First-principles data

InAlO3 (P2_1/m, No. 11) by HSE06+BSE => refractive index n at 589 nm with electron-hole interaction 1.896
Al2RuPd (Fm-3m, No. 225), on the lattice of Hf2RuPd by WC => DOS near EF (about ±0.2 eV) 0.523 states/eV per atom
BiPTe2IBr (Pm, No. 6) by r2SCAN+D3(BJ) => average bond length from Br to its 3 closest atoms 3.052 Å
SnSi5 (P3m1, No. 156), on the lattice of GeSi5 by r2SCAN meta-GGA => avg. NN distance rNN 2.324 Å, mean distance between the tin site and the 4 closest atoms 2.467 Å